Computed values

K2Au2ICl3 (space group Cm, no. 8); HSE (remark: doubtful: it includes the strain energy of another functional's geometry); alloy formation enthalpy from the R-3m parent compounds KAuCl2 and KAuI2 13.79 meV atom⁻¹